First-principles data

compound  space group  case  method  remark  result
β-SiC  -  carbon-site iodine (I$_\text{C}$), charge state +3  DFT-HSE06  from a small supercell, whose images affect the defect strongly  d(I–Si) for the 4 closest Si atoms 2.38 Å; I–Si stretching force constant for the 4 nearest Si neighbors 11.2 eV/Å²
a-HfO$_{2}$ on a-SiO$_{2}$  -  Hf atom (bonded to 1 H at 1.96 Å and 6 O at 2.00 to 2.42 Å; bonded to the added H; 0.4 Å into the amorphous HfO2 from the interface) at interstitial H (charge -1; 0.9 Å into the amorphous SiO2 from the interface) in a stack  r²SCAN ΔSCF on HSE06 geometries  atoms' shifts narrowly missed their lab check; one small model of the interface; the frozen core made Hf's shifts 21% too large in test molecules; not converged with the cell's size  Hf 4f core-level shift with respect to the mean binding energy in the interior of a-HfO$_{2}$ without the defect -0.62 eV
gas-phase dissociation HfCl3(SMe)⁻ → HfCl3⁻ + SMe  -  -  ωB97M-V//ωB97X-D3(BJ)  not checked against measurements  dissociation energy at 0 K 3.57 eV
CCN on the mixed aluminum/iridium-terminated IrAl (110) surface  -  -  optB88-vdW//rev-vdW-DF2  the same calculation in rev-vdW-DF2 missed its lab check  formation energy referenced to gas-phase CH$_{4}$, NH$_{3}$ and H$_{2}$ 4.45 eV
amorphous HfF4  -  reaction Hf* + 4 F* + 2 C2H6(g) → Hf vacancy + HfF2(C2H5)2(g) + 2 HF(g) at a top Hf atom (originally bonded to 6 F), 1.39 nm² cell  r²SCAN+rVV10  this method missed its lab check on which materials etch; one site of one small amorphous model  overall reaction energy per removed atom 7.85 eV
wurtzite AlN with Mg on 8.33% of the cation sites and Ti on 8.33% of the cation sites  -  stress-free, one quasi-random Al40Mg4Ti4N48 cell  r²SCAN+rVV10  -  mean Z* of N normal to the c axis -2.58 e; mean transverse (Born) effective charge Z*$_{T}$ of N for displacement and polarization along c -2.78 e
InGaZnO4 (R3m) with Zr on 25% of the In sites (3.1×10²¹ cm⁻³)  -  crystal with Ga and Zn in separate layers, periodic array of neutral dopants, at the undoped r2SCAN lattice, no spin-orbit coupling  TASK on r²SCAN geometries  the same calculation in HSE06 missed its lab check  ΔE$_{BM}$ (pristine host, rigid-band model, equal electron density) 1.906 eV; electron optical mass (pristine host, rigid-band model, same carrier concentration) 0.655 m_e; ħω_p (unscreened, undoped host in the RBA, equal electron density) 2.54 eV
the aqueous cleavage of the Sn-O bond of Sn(OH)3-OSi(OH)3 (a cluster model of a silicate of Sn) by H2O2 (keeping its O-O bond)  -  3 further explicit waters, etchant at 1 mol/L, a path on which the metal first binds the new group  B3LYP-D4/C-PCM  this method missed its lab check; the metal has fewer neighbors than in many solids, so may react far more easily than its film; the metal may hold too few waters; ωB97M-V's barriers on metals are below measured ones; forms with a further bridge, which can be much lower, were left out  free-energy increase ΔG at 25 °C between the two states identified by ωB97M-V as setting the barrier 43.2 kJ mol⁻¹
a-InGaZnO (In:Ga:Zn = 1:1:2)  -  O atom (bonded to 1 In, 2 Ga and 1 Zn; to 2 Ga and 1 Zn without the defect; 3.04 Å from the defect) at an O vacancy (charge 0; the missing O was bonded to 2 In and 2 Zn; nearest metals Zn at 1.7 Å, In at 2.2 Å, In at 2.6 Å, Zn at 3.0 Å and Ga at 3.1 Å)  DFT-r2SCAN  not checked against measurements; a learned potential made the glass; with the core hole its sign may differ  O 1s binding energy shift in the initial-state approximation, relative to the O mean in the pristine film 0.28 eV; initial-state contribution to the O 1s binding energy shift, referenced to the same atom with no defect present 0.21 eV
free-standing (101) slab of tetragonal (P42/nmc) HfO$_{2}$ with 5 cation layers  -  indexed in a 3.6 × 3.6 × 5.2 Å basis, double-sided NH$_{3}$ adsorption, 3 per side per 45 Å² cell  r²SCAN on r²SCAN+rVV10 geometries  not checked against measurements; it may have no barrier to the lower form; only metastable  surface energy σ (mean of both faces, relative to the crystal and free NH3 at 0 K) 0.30 J/m²; total energy referenced to the bulk monoclinic (P21/c) crystal and isolated NH$_{3}$ molecules at T = 0 K 230.7 meV per cation; ΔE$_{ads}$ per NH$_{3}$ vs. the bare slab (exothermic if negative) -0.946 eV
NH$_{3}$-promoted aqueous-phase hydrolysis of the Ge-Si linkage in the Ge(SiH$_{3}$)(OH)$_{2}$-SiH$_{3}$ cluster representing SiGe  -  with 3 extra explicit water molecules and 1 M etchant, via an associative route  ωB97M-V/C-PCM//B3LYP-D4  this method missed its lab check; the change with temperature is unreliable; ωB97M-V's barriers for Ge and SiGe are far above those from measured etch rates  log10 of the per-bond transition state theory rate in s⁻¹ at 80 °C in 1 M etchant -5.2
amorphous SiO$_{2}$ surface model (OH coverage = 4.1 nm⁻²)  -  band of the symmetric Si-C stretch of CH3 bonded to Si (mixed with the motion of the slab's own bonds; one mode per cell) at the reacting site after the step O-H* + SiMe3(NMe2) → O-SiMe2(NMe2)* + CH4, 1.5 nm² supercell  r²SCAN+rVV10  one small patch, and a learned potential made the glass; noisy force constants; the product may have lower forms  bond-projected interatomic force constant in Cartesian coordinates 15.7 eV/Å²
amorphous silicon oxycarbide with 9% C and no H (modelled as Si42C10O64)  -  one HCl molecule, at one cell's lowest site, centred 3.29 Å from the nearest atom of the undisturbed glass, closest contact H to O 2.17 Å  rev-vdW-DF2 on r²SCAN+rVV10 geometries  not checked against measurements; the glass is a bond-switching model; for the intact gas, which may also react with the glass  gas insertion energy E$_{ins}$ (w.r.t. the free gas, negative for binding) -0.48 eV
SiH2N(CH3)2 adsorbed on Mo(110)  -  -  rev-vdW-DF2  -  nearest-neighbour N_ads–Mo_surf distance 2.30 Å; nearest-neighbour Si_ads–Mo_surf distance 2.51 Å; nearest-neighbour H_ads–Mo_surf distance 1.91 Å; longest C-N bond length in the adsorbate 1.48 Å; N–Si bond length in the adsorbate 1.85 Å; longest Si-H bond length in the adsorbate 1.64 Å
Ni$_{2}$Si  Pnma  random distribution of Ni on the Si sublattice, 3.1 defects per 100 lattice sites, i.e. 9% of the Si sublattice  DFT-PBEsol  -  smallest nearest-neighbour separation between silicon atoms 2.97 Å; smallest separation between any silicon atom and its nearest nickel neighbour 2.23 Å; smallest nearest-neighbour separation between nickel atoms 2.33 Å
amorphous InGaZnO$_{4}$  -  In atom (bonded to 5 O; 2.52 Å from the defect) at an O vacancy holding one H (charge +1; as H on metal; the missing O was bonded to 3 In and 1 Zn; nearest metals Zn at 2.1 Å, In at 2.1 Å, In at 2.6 Å, In at 2.8 Å and Ga at 3.0 Å)  DFT-r2SCAN  such values missed their lab check, which had only other elements; a learned potential made the glass; the structure isn't a minimum in HSE06  C_Q(¹¹⁵In) -316 MHz; asymmetry η$_{Q}$ of the quadrupole coupling tensor 0.77
gas-phase dissociative ionization e⁻ + Pt(MeCp)Me3 → Pt(MeCp)Me2⁺ + CH3 + 2 e⁻  -  -  ωB97M-V//ωB97X-D3(BJ)  not checked against measurements  0 K thermochemical limit for the reaction 8.95 eV
OH/H-terminated Si(100)-(2×1) (one of each per dimer, all OH on the same side of the dimer row)  -  MoO2Cl2 adsorbed on a full inhibitor layer of (dimethylamino)trimethylsilane (bound by SiMe3(NMe2) + H* → SiC3H9* + C2H7N; 3.4 per nm²), 1.18 nm² periodic slab, gas held at 10 Pa  transition-state theory on r²SCAN+rVV10  not checked against measurements; with estimated vibrations  log10(θ) at adsorption-desorption equilibrium for the intact molecule, 400 °C, reactions ignored -10.9
cyclo[CH(SiCl$_{2}$)CHCHCHCH]* + * → cyclo[CH(SiCl)CHCHCHCH]* + Cl* on NiSi(111) (Ni/Si-terminated)  -  -  optB88-vdW//rev-vdW-DF2  not checked against measurements  ΔE$_{rxn}$ (species adsorbed separately) -0.27 eV
Si dangling bond back-bonded to two N and one O near the Si$_{2}$N$_{2}$O/Si(001) interface  -  3.4 Å into the amorphous Si2N2O from interface 2, total charge 0, reaction: Si• + NH3 → Si-NH2 + H  LC-ωPBE  one path at one site in one model; the bonds that change differ from those named; the released atom ends up bonded, not free; an end point may not be fully relaxed; not checked against measurements  apparent activation energy relative to the separated neutral dangling bond and gas-phase NH$_{3}$ 1.96 eV
a shorted capacitor of polar (Pca21) Hf0.5Zr0.5O2 (001) between W(110) electrodes  -  8 cation planes thick, ordered alloy, bcc W strained to fit the film, abrupt single-domain model, polarization counted from cubic fluorite, with Y in place of all the outermost cations and 1/2 O removed for each outermost cation at its top interface, polarized away from the top interface, planes counted from the interface that the polarization points away from  r²SCAN+rVV10  not checked against measurements  mean Bader charge per cation in cation plane 7 2.67 e; mean Bader charge per cation in cation plane 8 2.31 e
H-covered diamond(001)-2×1  -  reaction CH3(g) + H* → CH4(g) (abstraction by a radical) at a surface C atom, surface cell area 1.01 nm²  transition-state theory on RPBE//r²SCAN+rVV10  r2SCAN+rVV10 missed its lab check on barriers  decadic logarithm of the rate per available site in 1/s, from the gas phase over the barrier, at 1 Torr and 700 °C 0.9; decadic logarithm of the rate per available site in 1/s, from the gas phase over the barrier, at 1 Torr and 900 °C 1.5; decadic logarithm of the rate per available site in 1/s, from the gas phase over the barrier, at 1 Torr and 1100 °C 1.9
gaseous SeMe(iPr)  -  name: isopropyl(methyl)selenium  ωB97M-V without VV10//ωB97X-D3(BJ)  not checked against measurements  static isotropic electronic polarizability α$_{iso}$ 12.2 Å³
anatase TiO$_{2}$  I4$_{1}$/amd  titanium-site rhodium (Rh$_\text{Ti}$)  G₀W₀@r²SCAN + r²SCAN relaxation energies  less sure for a partly filled d or f shell; the host's gap is unsure; a doubtful quasiparticle; not converged with the cell's size; not checked against measurements  acceptor level (0/1-) above E$_{v}$ 1.96 eV
CH3NHCH adsorbed on Ni(111)  -  -  rev-vdW-DF2  -  net Bader charge of the adsorbate -0.21 e; Δφ on adsorption at 0.85 nm² per adsorbate -1.07 eV; highest-frequency harmonic mode of the adsorbate 3325 cm⁻¹
polar orthorhombic (Pca21) HfO2 with Mg on 9.38% of the cation sites and compensating vacancies on 4.69% of the O sites  -  stress-free, one quasi-random Hf29Mg3O61 cell  r²SCAN+rVV10  -  ⟨ε^S⟩, static relative permittivity 22.0; static dielectric tensor component ε$_{11}$ at fixed strain, with 1 along the long axis a 18.6; ε$_{b}$ at fixed strain (static) 22.3; ε$_{c}$ at fixed strain (static, polar axis) 25.0
amorphous In-Ga oxide (In:Ga = 1:2)  -  O atom (bonded to 1 In and 2 Ga; to 2 In and 2 Ga without the defect; 3.33 Å from the defect) at interstitial H (charge -1; as a hydroxyl; nearest metals In at 2.6 Å, In at 2.8 Å, Ga at 2.9 Å, Ga at 3.0 Å and Ga at 3.4 Å)  LAK on r²SCAN geometries  such values missed their lab check; a learned potential made the glass; metals trap two of the electrons, and in HSE06 such forms are almost never as stable as charge +1; the sign means little, as η is near 1  C_Q(¹⁷O) -3.65 MHz
the gas-phase ion-pair formation e⁻ + MoSCl4 → MoSCl3⁺ + Cl⁻ + e⁻  -  -  r²SCAN-D4//ωB97X-D3(BJ)  not checked against measurements  0 K thermochemical limit for the reaction 6.89 eV
reaction Rh(CH3CH(CH2)CH3)F3* → Rh(CH3CH(CH2)CH3)F2* + F* on Al/Rh-terminated RhAl(110)  -  -  harmonic transition-state theory on RPBE//rev-vdW-DF2  -  log10 k$_{fwd}$ (s⁻¹) at 200 °C 10.5; log10 k$_{fwd}$ (s⁻¹) at 300 °C 11.1; log10 k$_{fwd}$ (s⁻¹) at 400 °C 11.4; log10 of the site-normalized backward rate constant in s⁻¹ at unit coverages, 300 °C 6.4
Zr(NEtMe)4 adsorbed on bare Cu2O(111)  -  intact molecule, surface coverage 0.81 nm^-2  ωB97M-V//r²SCAN+rVV10  not checked against measurements; the surface is metastable, as it has a lower form  adsorbate binding energy E$_{b}$ (more negative = stronger binding) -3.61 eV
reaction Ru(CH2CHCH2)2(cod)* + O* → Ru(cyclo[CCH2CH2CHCHCH2CH2CH])(CH2CHCH2)2* + OH* on Ru(0001)  -  cod: 1,5-cyclooctadiene  rev-vdW-DF2  -  d(C–H) at the transition state for the bond being cleaved 1.36 Å; forming H-O bond distance at the TS 1.33 Å; imaginary frequency of the transition state (magnitude, rigid slab) 1299 cm⁻¹; Bader charge on the adsorbate in the transition state (net) -0.83 e; ZPE correction to E$_{a}$,fwd -0.17 eV
substitutional N at the O site in a-InGaZnO with In:Ga:Zn = 3:1:1  -  O site, host d(O–Zn) = 1.96, 2.06, 2.14 Å and d(O–In) = 2.08 Å, E$_{F}$ = E$_{CBM}$, μ = ½E(N$_{2}$) and ½E(O$_{2}$)  DFT-HSE06  a learned potential made the glass; not checked against measurements, and a related check on crystals missed; one site in one model  defect formation energy, q = +1 4.78 eV; defect formation energy, q = -1 4.21 eV